First-principles data

crystal & space group & case & method & remark & result \\
\hline
BrH$_4$Sb & P4/nmm & - & DD-RSH-CAM & - & calculated E$_{gap}$ 5.26 eV \\
La2Rh2PdSi3 & Amm2 & - & GGA-PBEsol & - & average volume per atom 18.7 A^3/atom \\
Ba3Sr3Pb2SbGe3 & C2 & - & rev-vdW-DF2 & - & calculated E$_{gap}$ 0.00 eV \\
C$_4$TaW$_2$Zr & P2/m & - & PET-OMAD-S (machine-learned potential) & - & average volume per atom 10.9 A^3/atom \\
ordered LaP$_{0.8}$Sb$_{0.2}$ & Immm & - & r²SCAN & - & average volume per atom 29.3 A^3/atom \\
AgAuCaGeS$_4$ & C2 & - & AM05 & - & calculated min. direct gap 0.643 eV \\
CoGaNi$_2$ & P4/mmm & -1% biaxial strain in the (001) plane & r²SCAN & - & relative change in the (001) interplanar spacing 1.281 % \\
Cd$_4$PbTe$_5$ & I4/mmm & - & PET-MAD-S 1.6 (machine-learned potential) & - & average volume per atom 29.6 A^3/atom \\
Al$_5$Co$_4$Pt & P4/m & - & r²SCAN+SOC & - & total magnetic moment per atom 0.19 μ_B/atom \\
Ag$_3$Cu$_2$IrNi & Cm & - & LDA & doubtful: it includes the strain energy of another functional's geometry & heat of formation 0.30 eV atom⁻¹ \\
Zr2Ti5C3N4 & R3m & +2.4% biaxial strain in the (0001) plane & r²SCAN & - & electronic DOS in a window of about ±0.4 eV centered on the Fermi energy 0.320 states/eV per atom; energy difference ΔE with respect to the unstrained lattice 19.58 meV per atom; average in-plane stress (σ$_{xx}$ + σ$_{yy}$)/2 (tensile > 0) 12.17 GPa \\
C15 ZrFe2 & Fd-3m & -1.5% biaxial strain in the (001) plane, other dimensions held & SevenNet-0 (machine-learned potential) & - & energy difference ΔE with respect to the unstrained lattice 6.910 meV per atom; average in-plane stress (σ$_{xx}$ + σ$_{yy}$)/2 (tensile > 0) -5.260 GPa \\